First-principles data

1. ordered Al0.25In0.75N (space group Amm2): PET-MAD-S 1.6 (machine-learned potential) compression modulus 143 GPa
2. Pt3S3Te2Se (space group Cm): rVV10 compression modulus 50 GPa
3. MoSiC2 (space group P-4m2): DFT (PBEsol) compression modulus 217 GPa
4. Sc4Y3GdO12 (space group Pm): r2SCAN meta-GGA compression modulus 178 GPa
5. CuFe2Zr3 (space group P4/mmm): EAM (force field) compression modulus 132 GPa
6. LiAg3Cl4 (space group I-42m): DFT (PBEsol) compression modulus 33 GPa
7. PtTa2Te6 (space group C2/m): r2SCAN+rVV10 compression modulus 33 GPa
8. CrTiP (space group P-62m): PET-OMat-S (machine-learned potential) compression modulus 195 GPa
9. Y6SbP2S3 (space group C2/m): DFT (PBEsol) compression modulus 88 GPa
10. Cr3Ta4C7 (space group R3): DFT (PBEsol) compression modulus 282 GPa
11. W4S6TeSe (space group Pm): r2SCAN+D3(BJ) compression modulus 57 GPa
12. Fe2V6Zr (space group C2/m): SevenNet-l3i5 (machine-learned potential) compression modulus 148 GPa
13. Ir3Ti4 (space group P-1): MACE-MPA-0 (machine-learned potential) (remark: doubtful) compression modulus 192 GPa
14. WSc6Sb2 (space group P-62m): MACE-MPA-0 (machine-learned potential) compression modulus 60 GPa
15. Pd3RuSi2Ge2 (space group Pm): PET-MAD-S 1.6 (machine-learned potential) compression modulus 144 GPa
16. Y4CSn2 (space group I4/mmm): DFT (PBEsol) compression modulus 73 GPa